Calculated properties

zinc-blende GaAs [F-43m], K on Ga's site, charge -2, K relaxed off the site; PBEsol (partly with r2SCAN force constants) + T-matrix (remark: not checked against measurements; the defect's scattering is probably a little low; a charged defect's resonance can depend on the cell's size; from a small supercell, whose images affect the defect strongly; rough, as an atom is too loosely held to be harmonic); lowest resonance frequency in phonon scattering from the phase shifts, including broad resonances: 1.0 THz
indium gallium zinc oxide [R3m, #160], Ca substitutional on Ga (Ca_Ga), ordered cell, defect charge -1; HSE06 (partly with r2SCAN force constants) + T-matrix (remark: not checked against measurements; the defect's scattering is probably a little low; a charged defect's resonance can depend on the cell's size; the real, disordered material conducts heat much less well); lowest resonance frequency in phonon scattering from the phase shifts, including broad resonances: 2.5 THz
3C-silicon carbide, Ta substitutional on C (Ta_C), q = +3, off-site relaxation to a geometry resembling Ta_i + neighboring vacancy; PBEsol (partly with r2SCAN force constants) + T-matrix (remark: not checked against measurements; the defect's scattering is probably a little low; a charged defect's resonance can depend on the cell's size); lowest resonance frequency in phonon scattering from the phase shifts, including broad resonances: 3.3 THz
α-aluminum oxide [R3̄c, #167], Cl substitutional on O (Cl_O), q = +1; HSE06 (partly with r2SCAN force constants) + T-matrix (remark: not checked against measurements; the defect's scattering is probably a little low; a charged defect's resonance can depend on the cell's size); lowest resonance frequency in phonon scattering from the phase shifts, including broad resonances: 6.0 THz